{"compound": "La8Pt5AuPb2", "space_group": "Fmm2", "method": "DFT-r2SCAN", "mean separation ⟨d⟩ between platinum and its 9 closest neighbors [Å]": 3.171}
{"compound": "LaPt3Au", "space_group": "Imm2", "method": "DFT-PBEsol", "mean separation ⟨d⟩ between platinum and its 9 closest neighbors [Å]": 2.867}